TiHfGe2Si2 (C2, no. 5) / PET-OMat-S (machine-learned potential) / formation enthalpy -0.43 eV/atom